[GFN1-xTB (tight binding)] GeSi in R3m, No. 160, -0.5% (0001) biaxial strain: energy relative to the unstrained cell = 0.577 meV/atom, mean in-plane stress, positive in tension = -0.806 GPa
[PET-OMat-S (machine-learned potential)] AlGaO3 in R3c, No. 161, -1% (0001) biaxial strain: energy relative to the unstrained cell = 2.808 meV/atom, mean in-plane stress, positive in tension = -4.860 GPa
[PET-MAD-S 1.6 (machine-learned potential)] AlN5Sc4 in R-3m, No. 166, -3.6% (0001) biaxial strain, out-of-plane dimension fixed: energy relative to the unstrained cell = 51.41 meV/atom, mean in-plane stress, positive in tension = -23.27 GPa
[DFT-PBEsol] gamma-NOTa, +0.8% [001] uniaxial strain: energy relative to the unstrained cell = 0.717 meV/atom, uniaxial stress, positive in tension = 2.265 GPa
[CHGNet 0.3.0 (machine-learned potential)] NbSi6Ta2 in C222, No. 21, -1% (001) biaxial strain: energy relative to the unstrained cell = 1.996 meV/atom, mean in-plane stress, positive in tension = -2.147 GPa
[DFT-PBE] BiSn in I-4m2, No. 119, +2.4% (100) biaxial strain (remark: doubtful): energy relative to the unstrained cell = 4.783 meV/atom
[revPBE] calcium chloride in Fm-3m, No. 225, +2.25% shear deformation between [110] and [001]: energy relative to the unstrained cell = 0.172 meV/atom, shear stress = 0.087 GPa
[PET-MAD-S 1.6 (machine-learned potential)] beta-NNbO, -1.5% [001] uniaxial strain: energy relative to the unstrained cell = 3.028 meV/atom, uniaxial stress, positive in tension = -6.036 GPa
[PET-OMat-S (machine-learned potential)] Al8Co4Sc in I4/mmm, No. 139, -0.8% (110) biaxial strain: energy relative to the unstrained cell = 1.455 meV/atom, mean in-plane stress, positive in tension = -2.114 GPa
[DFT (r2SCAN)] InN5Sc4 in Immm, No. 71, +1.5% (001) biaxial strain: energy relative to the unstrained cell = 7.028 meV/atom, mean in-plane stress, positive in tension = 6.638 GPa
[EAM (force field)] Zr5CuPb3 in P63/mcm, -0.5% biaxial strain in the (0001) plane (remark: doubtful: it relaxed to a cell whose proportions differ from the given one's by over 8%): energy relative to the unstrained cell = 0.305 meV/atom, mean in-plane stress, positive in tension = -0.381 GPa
[PET-OMat-S+D3(BJ) (machine-learned potential)] BiTeCl in P63mc, +3% biaxial strain in the (0001) plane: energy relative to the unstrained cell = 9.525 meV/atom, mean in-plane stress, positive in tension = 1.447 GPa
[SevenNet-0 (machine-learned potential)] GePdPt3Si3 in Pm, No. 6, +1.5% (100) biaxial strain: energy relative to the unstrained cell = 2.978 meV/atom, mean in-plane stress, positive in tension = 2.013 GPa
[Tersoff (force field)] 4H-SiC in P63mc, +1.5% biaxial strain in the (0001) plane: energy relative to the unstrained cell = 8.354 meV/atom, mean in-plane stress, positive in tension = 8.384 GPa
[rSCAN] hafnium dioxide in P42/nmc, No. 137, -3% (001) biaxial strain, out-of-plane dimension fixed: energy relative to the unstrained cell = 44.81 meV/atom, mean in-plane stress, positive in tension = -22.87 GPa
[PET-OMat-S (machine-learned potential)] Hf2NbO8V in Cmm2, No. 35, -1% [100] uniaxial strain: energy relative to the unstrained cell = 1.525 meV/atom, uniaxial stress, positive in tension = -3.968 GPa
[DFT-PBE] Al2NbO8Ta in Cm, No. 8, +1.2% (010) biaxial strain: energy relative to the unstrained cell = 3.505 meV/atom, mean in-plane stress, positive in tension = 3.960 GPa
[PET-MAD-S 1.6 (machine-learned potential)] Sn3Ge4Te7 in C2/m, +3% biaxial strain in the (010) plane, other dimensions held: energy relative to the unstrained cell = 13.39 meV/atom, mean in-plane stress, positive in tension = 2.188 GPa
[PBE+D3(BJ)] Al2SSe in P-6m2, No. 187, -2.4% (0001) biaxial strain: energy relative to the unstrained cell = 10.91 meV/atom, mean in-plane stress, positive in tension = -3.274 GPa
[SevenNet-l3i5+D3(BJ) (machine-learned potential)] NaMnO2 in P2/c, -2.4% biaxial strain in the (010) plane: energy relative to the unstrained cell = 9.151 meV/atom, mean in-plane stress, positive in tension = -5.656 GPa
[PET-MAD-S 1.6 (machine-learned potential)] indium tantalate in Cmmm, No. 65, +1% (100) biaxial strain: energy relative to the unstrained cell = 3.454 meV/atom, mean in-plane stress, positive in tension = 4.347 GPa
[PET-OMat-S (machine-learned potential)] C4Si3Ta in Cm, No. 8, +0.5% (100) biaxial strain: energy relative to the unstrained cell = 0.598 meV/atom, mean in-plane stress, positive in tension = 1.831 GPa
[DFT-PBEsol] SnGe8Si in Cm, +1.5% biaxial strain in the (001) plane: energy relative to the unstrained cell = 4.174 meV/atom, mean in-plane stress, positive in tension = 1.869 GPa
[PET-OMat-S (machine-learned potential)] cubic potassium manganese trifluoride, +1% (001) biaxial strain: energy relative to the unstrained cell = 1.155 meV/atom, mean in-plane stress, positive in tension = 1.167 GPa
[rigid-ion Morse (force field)] theta-aluminium oxide, -2% (001) biaxial strain: energy relative to the unstrained cell = 6.291 meV/atom, mean in-plane stress, positive in tension = -5.213 GPa
[Tersoff (force field)] GeSi11 in Cm, No. 8, -2.4% (001) biaxial strain, out-of-plane dimension fixed: energy relative to the unstrained cell = 17.27 meV/atom, mean in-plane stress, positive in tension = -5.979 GPa
[DFT-PBEsol] Al2PSb in P3m1, No. 156, -2% [11-20] uniaxial strain: energy relative to the unstrained cell = 3.068 meV/atom, uniaxial stress, positive in tension = -1.995 GPa
[WC] ClNi2P in P-4m2, No. 115, +3% (001) biaxial strain, out-of-plane dimension fixed: energy relative to the unstrained cell = 16.24 meV/atom, mean in-plane stress, positive in tension = 5.442 GPa
[SevenNet-0 (machine-learned potential)] monoclinic caesium hydrogen sulfate, uniaxial [100] strain of -2.4%, laterally clamped: energy relative to the unstrained cell = 0.784 meV/atom, uniaxial stress, positive in tension = -0.641 GPa
[EAM (force field)] Fe2Ni2Pd3Pt in Amm2, No. 38, +1.2% [010] uniaxial strain: energy relative to the unstrained cell = 0.511 meV/atom, uniaxial stress, positive in tension = 1.073 GPa
[DFT-PBEsol] cubic indium(III) nitride, -2.4% (001) biaxial strain: energy relative to the unstrained cell = 8.235 meV/atom, mean in-plane stress, positive in tension = -3.502 GPa
[SevenNet-l3i5 (machine-learned potential)] AuBr, sheet, +1% biaxial strain in its plane (remark: doubtful: it relaxed to a cell whose proportions differ from the given one's by over 8%): energy relative to the unstrained cell = 0.480 meV/atom, mean in-plane stress, positive in tension = 0.151 N/m